Simulation summary

Crystal & Symmetry & Functional & Remark & Result \\
\hline
Mn3AlAs3 & Cm & r²SCAN+rVV10 & the magnetic order is undecided & largest atomic magnetic moment 4.15 μ_B; μ_0M_s 0.39 T; energetic preference for ferromagnetism over the lowest-lying alternative ordering -318 meV per magnetic atom \\
monoclinic Sr₄CoFeN₄ & C2/m, monoclinic & r2SCAN & the magnetic order is undecided & largest atomic magnetic moment 2.09 μ_B; μ_0M_s 0.01 T; absolute value of the spin polarization at E_F 32 %; energetic preference for ferromagnetism over the lowest-lying alternative ordering -91 meV per magnetic atom \\
Y2RuO6 & P212121 & r2SCAN & - & largest atomic magnetic moment 0.95 μ_B; μ_0M_s 0.00 T; energetic preference for ferromagnetism over the lowest-lying alternative ordering -12 meV per magnetic atom \\
BiFeSiO5 & C2/c & HSE06 & - & largest atomic magnetic moment 3.93 μ_B; μ_0M_s 0.00 T; energetic preference for ferromagnetism over the lowest-lying alternative ordering -98 meV per magnetic atom \\